| Crystal | System | Theory | Remark | ΔH<sub>r</sub> at 298 K [eV] |
|---|---|---|---|---|
| reaction 2 NiCp(NO)(g) + 3 Al(CH3)3(g) → Ni2Al3(s) + 2 CpH(g) + HCN(g) + 2 CO(g) + 1/2 N2(g) + 6 CH4(g) | - | ωB97M(2) with measured sublimation enthalpies and rev-vdW-DF2's formation energy of the solid | the same calculation in ωB97M-V missed its lab check | -6.05 |
| reaction Pt(MeCp)(CH3)3(g) + 9 (CH3)2NNH2(g) → Pt(s) + 9 CH3NCH2(g) + 9 HCN(g) + 17 H2(g) | - | CCSD(T) with measured sublimation enthalpies | - | 10.05 |
| reaction Ir(hfac)(CO)2(g) + NH3(g) → Ir(s) + 2 CF3CHO(g) + HCN(g) + 2 CO(g) + 1/2 H2(g) | hfac: hexafluoroacetylacetonate | CCSD(T) with measured sublimation enthalpies | - | 3.14 |
| reaction Ni(iPr-dad)2(g) → Ni(s) + 2 CH3CHCH2(g) + 2 CH3CN(g) + 2 C2H4(g) + 2 HCN(g) + 2 H2(g) | iPr-dad: 1,4-diisopropyl-1,4-diazabutadiene | ωB97M-V with measured sublimation enthalpies | this method missed its lab check | 5.72 |